We ran transition-state theory on r2SCAN+rVV10 on the reaction Mo(MeCp)(CO)2(NO) → Mo(MeCp)(CO)(NO)* + CO (Mo(MeCp)(CO)2(NO) = dicarbonyl(methylcyclopentadienyl)(nitrosyl)molybdenum) on amorphous Al₂O₃ film surface with an areal OH density of 7.2/nm² (1.11 nm² slab cell, gas phase at 10 Pa) (remark: this method missed its lab check on sticking probabilities; one patch of a glass that a learned potential made; the slab has a lower form) and found that its log10 of the site-normalized net reaction rate in s⁻¹ at 150 °C, with competing channels neglected is -4.7, its log10 of the site-normalized net reaction rate in s⁻¹ at 250 °C, with competing channels neglected is -4.3, its log10 of the site-normalized net reaction rate in s⁻¹ at 350 °C, with competing channels neglected is -4.0 and its log10 of the site-normalized net reaction rate in s⁻¹ at 450 °C, with competing channels neglected is -3.8. We ran RPBE-D3//r2SCAN+rVV10 on HCl adsorbed on hydroxylated MgO(111), with 13.1 bridging OH per nm² (molecular adsorbate, areal density 1.09 nm⁻²) (remark: not checked against measurements; at best metastable, as a reacted form is lower in r2SCAN+rVV10) and found that its energy of adsorption, negative when adsorption is favorable is -0.17 eV. We ran DD-PBE0 on HSE06 geometries on the point defect Ir_Si in alpha-quartz silica (charge 0, spin 3/2, about C1 symmetry, nucleus: Si with 4 O at 1.61 to 1.62 Å, 3.19 Å from the atom with the most spin) and found that its Voronoi atomic spin population ρ is 0.006 electrons. We ran rev-vdW-DF2 on Hacac adsorbed on Rh(111) (Hacac: acetylacetone (enol)) and found that its minimum adsorbate–surface C–Rh distance is 2.14 Å, its minimum adsorbate–surface O–Rh distance is 2.06 Å, its d_max(C-C) within the adsorbate is 1.51 Å and its maximum C–O bond distance in the adsorbate is 1.40 Å. We ran RPBE on r2SCAN geometries on Ru on Si's site in TaSi2 (P6222) (remark: not checked against measurements) and found that its E_sol(Ru), μ_Ru = E_bulk(Ru), μ_Si = E_bulk(Si) is 1.30 eV. We ran r2SCAN+rVV10 with PBEsol's Born charges and ε∞ on Ruddlesden-Popper Ca2SnO4 (stress-free, space group Pbca, the ideal Ruddlesden-Popper cell's axes a ≤ b, single domain at 0 K and fixed strain) (remark: not checked against measurements) and found that its ΔD/(ε_0 ΔE) along b between E = ±1 MV/cm is 13.1, its induced dielectric polarization P_ind (E ∥ b, 1 MV/cm) is 1.07 μC/cm2 and its b-axis energy storage density (ESD) at 1 MV/cm is 0.54 J/cm³. When the band of the antisymmetric Si-N stretch of NH bonded to two Si (one mode per cell) at the reacting site after the step N-H* + Si(nPr)Cl3 → N-Si(nPr)Cl2* + HCl on β-Si₃N₄(0001) functionalized with NH₂ at 6.0/nm² and NH at 6.0/nm² (cell area 1.5 nm²) is calculated with DFT-PBEsol (remark: the product may have lower forms), the average bond length for the stretching mode is 1.708 Å. When the electron-induced heterolytic cleavage TeO₂F → TeO₂⁺ + F⁻ in the gas phase is calculated with CCSD(T)//ωB97X-D3(BJ) (remark: not checked against measurements; spin-contaminated), the minimum energy thermochemically required for the reaction at 0 K is 9.91 eV. When the point defect Sc_Al in L12 scandium trialuminide (Pm3̄m) is calculated with DFT-PBEsol (remark: not checked against measurements), the relaxation volume is 11.1 Å^3, the minimum dE_f/dε over defect orientations for biaxial tensile strain in the (001) plane is -104 meV/%, the maximum dE_f/dε over defect orientations for biaxial tensile strain in the (001) plane is -89 meV/%, the minimum ∂E_form/∂ε over orientations, uniaxial tension along [100] with lateral relaxation is -49 meV/% and the maximum ∂E_form/∂ε over orientations, uniaxial tension along [100] with lateral relaxation is -37 meV/%. When the gas-phase dissociative electron attachment e⁻ + phenol → OPh + H⁻ is calculated with CCSD(T)//ωB97X-D3(BJ) (remark: not checked against measurements), the minimum energy thermochemically required for the reaction at 0 K is 3.01 eV. When the (N_Ge–As_Ge) defect complex in diamond-cubic germanium (Fd3̄m) (at the measured lattice, charge 0, atom: Ge with 1 N at 1.94 Å and 3 Ge at 2.45 to 2.53 Å, 1.9 Å from the defect) is calculated with PBEsol ΔSCF on r2SCAN geometries (remark: such values missed their lab check; one k-point can split like atoms by about 0.3 eV), the E_B(Ge 2p) − E_B(Ge 2p, perfect crystal) is 0.39 eV. When the reaction N2H4* → NH2NH* + H* on Mo(110) precovered with 8.9 Cl per nm² (1.12 nm² cell) is calculated with harmonic transition-state theory on RPBE//rev-vdW-DF2 (remark: the layer rearranges into a higher form than its reference, and a lower one may exist; the barrier may be too high, as the path starts above the reactants' lowest state; the reactant is unbound in this method, so this means little), the log10 k_fwd (s⁻¹) at 200 °C is 2.1, the log10 k_fwd (s⁻¹) at 300 °C is 4.1 and the log10 k_fwd (s⁻¹) at 400 °C is 5.4. When the breaking of the Si-N bond of the SiN_x model cluster Si(NH₂)₃-N(SiH₃)₂ by the H₃PO₄/H₃O⁺ pair in water (associative mechanism, 3 additional explicit waters, preformed etchant complex at 1 mol/L) is calculated with ωB97M-V/C-PCM//B3LYP-D4 (remark: this method missed its lab check; probably overstates the barrier, as another protonated group would leave first; ωB97M-V's Si-N barriers are far below those from measured etch rates), the Δ‡G at 25 °C (greatest increase from the reactants or any preceding local minimum) is 73.2 kJ/mol and the common logarithm of the transition-state theory (TST) rate per bond per second with 1 molar pre-associated etchant at 25 °C is 0.0. We ran DFT-HSE06 on interstitial Ti in diamond cubic Si (Fd-3m) (net spin 3 μB at charge +1 and 2 μB at charge 0) (remark: this level is far from its measurements; such values missed their lab check) and found that its lattice relaxation energy in charge state +1, starting from the relaxed structure of charge state 0 is 0.05 eV, its Huang–Rhys factor in charge state +1, starting from the geometry of charge state 0 is 1.6, its effective phonon energy at charge +1, +1/0 configuration coordinate is 29 meV, its lattice relaxation energy in charge state 0, starting from the relaxed structure of charge state +1 is 0.04 eV, its Huang–Rhys factor in charge state 0, starting from the geometry of charge state +1 is 1.4 and its effective phonon energy at charge 0, +1/0 configuration coordinate is 27 meV. When o-Hf₀.₅Zr₀.₅O₂ (Pca2₁, polar) ((101) film, -3% biaxial strain, one Hf₁₆Zr₁₆O₆₄ SQS) is calculated with r2SCAN+rVV10 (remark: not checked against measurements), the cell length a is 5.251 Å, the unit-cell dimension along the b axis is 4.889 Å and the lattice constant c is 5.054 Å. We ran PBE0-D3(BJ)//ωB97X-D3(BJ) on the gas-phase dissociation Zr(MeCp)(OMe) → Zr(OMe) + MeCp (remark: not checked against measurements) and found that its bond dissociation energy (BDE) at 0 K is 4.59 eV. When the reaction [C4H9S]* + MoCl5 → Cl* + [C4H9S]MoCl4 at a full inhibitor layer of butanethiol (bound by BuSH + OH* → C4H9S* + H2O; 4.1 per nm²) on amorphous MoO3 with 4.1 OH per nm² (a model of molybdenum's native oxide) (1.46 nm² cell) is calculated with HSE06-D3(BJ)//r2SCAN+rVV10 (remark: not checked against measurements; a lower path may exist; from a constrained structure, not a true saddle; one patch of a glass that a learned potential made), the ΔE_TS (vs. separated reactants) is 0.82 eV and the transition-state energy relative to the adsorbed state is 1.72 eV. We ran DFT-HSE06 on Er on Hf's site in HfO2 (P42/nmc) (remark: this charge state isn't settled) and found that its minimum Er–O interatomic distance in charge state +1 is 2.16 Å, its magnitude of the Er displacement from its lattice site for defect charge +1 is 0.09 Å, its minimum Er–O interatomic distance in charge state -1 is 2.22 Å and its magnitude of the Er displacement from its lattice site for defect charge -1 is 0.00 Å. When an O atom (bonded to 3 Ga; 2.87 Å from the defect) at an O vacancy holding two H (charge +2; as one H on metal and a hydroxyl; the missing O was bonded to 2 In and 1 Ga; nearest metals Ga at 1.9 Å, In at 2.3 Å, In at 2.3 Å, Ga at 3.6 Å and In at 3.7 Å) in a-In-Ga-O (cation ratio In:Ga = 1:1) is calculated with DFT-r2SCAN (remark: not checked against measurements; a learned potential made the glass; without the cell's charged background, about 0.2 eV higher per unit of positive charge; with the core hole its sign may differ), the ΔE_B(O 1s, initial state) with respect to the pristine-film O average is 0.09 eV and the O 1s binding energy shift without final-state effects, relative to the same atom in the absence of the defect is -0.06 eV. We ran rev-vdW-DF2 on substitutional Ti at a site 2.2 Å below the Ir(111) surface and found that its Δz of Ti from the topmost clean-surface atoms (positive outward) is -2.11 Å, its Ti displacement from the ideal lattice site is 0.07 Å, its nearest Ti–Ir separation is 2.62 Å, its Bader effective charge of Ti is 1.47 e and its largest atomic displacement in the host lattice is 0.04 Å. We ran r2SCAN+rVV10 on atomic Cl adsorbed on bare TiN(111), ending in Ti (coverage of 1.08 nm⁻²) (remark: the slab's magnetism is unchecked; the slab's magnetism is probably much exaggerated) and found that its net Bader charge of the adsorbate is -0.81 e, its adsorption-induced work function change is -0.11 eV and its absolute Hirshfeld spin moment of the adsorbate is 0.10 Bohr magnetons. We ran DFT-PBEsol on wurtzite AlN with Ga on 66.7% of the cation sites (stress-free, one quasi-random Ga32Al16N48 cell, uniform polarization reversal through the layered hexagonal structure) (remark: the same calculation in r2SCAN+rVV10 missed its lab check; real films switch at far lower fields) and found that its intrinsic coercive field from max. dE/dP along the path, forward switching is 40.1 MV/cm and its intrinsic switching field from the maximum slope of the energy path, backward is 40.1 MV/cm. We ran B2GP-PLYP-D3(BJ)//ωB97X-D3(BJ) on the gas-phase dissociative ionization e⁻ + WCl2Br3 → WClBr3 + Cl⁺ + 2 e⁻ (remark: not checked against measurements) and found that its minimum energy thermochemically required for the reaction at 0 K is 15.72 eV. We ran rev-vdW-DF2 on CH₂CC on the (0001) surface of ruthenium and found that its net Bader charge of the adsorbate is -0.74 e, its adsorption-induced work function shift Δφ for a surface area of 1.02 nm² per adsorbate is -0.25 eV and its highest adsorbate normal-mode frequency (harmonic approximation) is 3070 cm^-1.